HSE06 gives S on P's site next to a vacancy of Ga in zinc-blende GaP in F-43m (charge -1, spin 1/2, about Cs symmetry, nucleus: Ga with 4 P at 2.37 to 2.41 Å, 2.37 Å from the atom with the most spin, mean of 2 alike) a N↑ − N↓ in the atom's Voronoi cell of 0.027 electrons, an atomic s spin population ρs (PAW sphere) of 0.002 electrons, a p contribution to the site's PAW-sphere spin magnetisation of 0.015 electrons and an integrated d spin density inside the atomic PAW sphere of 0.007 electrons.